First-principles data

Crystal & Case & Theory & Remark & Shortest distance between the first layer and substrate N atoms [Å] \\
\hline
coherent epitaxial Mg layer on clean c-TaN(100) & 2 monolayers & r2SCAN+rVV10 & includes a change of the substrate itself; a soft, vacancy-free slab, unlike the real crystal & 2.43 \\